{"formula": "ScRhS3", "sg": "R-3", "xc": "r2SCAN", "formation energy from the elements [eV/atom]": -1.37}
{"formula": "Na2GeO3", "sg": "C2/m", "xc": "r2SCAN", "formation energy from the elements [eV/atom]": -1.88}